Simulation summary

Formula & Space group & Case & Functional & Remark & Result \\
\hline
cubic titanium(III) nitride (TiN) & Fm$\bar{3}$m & freestanding 2.33 nm (100) film, at 300 K, for charge transport in the [011] direction in a slab of 11 atomic planes & RPBE on rescaled r²SCAN geometries & not checked against measurements & ballistic conductance per width 36.1 G₀/nm; ballistic conductance per cross-sectional area 1.19 ×10¹⁵ S/m²; ratio to the bulk's ballistic conductance per area 0.967; ratio to the bulk's conductivity (at the same constant relaxation time) 0.931 \\
InGaZnO$_{4}$ (amorphous, quench rate = 270 K/ps) & - & In atom (bonded to 5 O; to 6 O without the defect; 2.60 Å from the defect) at an O vacancy holding one H (charge +1; as H on metal; the missing O was bonded to 1 In and 3 Zn; nearest metals Zn at 1.9 Å, Zn at 2.3 Å, In at 2.6 Å, Zn at 2.9 Å and Ga at 3.2 Å) & LAK on r²SCAN geometries & such values missed their lab check, which had only other elements; a learned potential made the glass; includes a lasting rearrangement of the glass & quadrupole coupling C_Q of ¹¹⁵In 203 MHz \\
the gas-phase dissociative ionization e⁻ + GaH2Et → GaH2⁺ + C2H5 + 2 e⁻ & - & - & B2GP-PLYP-D3(BJ)//ωB97X-D3(BJ) & not checked against measurements & thermochemical threshold energy at 0 K 9.94 eV \\
cerium-doped Hf$_{0.5}$Zr$_{0.5}$O$_{2}$ in the polar Pca2_1 phase, Ce on 6.25% of cation sites & - & in-plane lattice fixed to the polar phase's (001) plane at 0% biaxial strain, most stable orientation of this phase, one Hf$_{15}$Zr$_{15}$Ce$_{2}$O$_{64}$ special quasirandom structure & HSE06 on r²SCAN+rVV10 geometries & not checked against measurements & theoretical band gap (counting any defect levels) 4.0 eV \\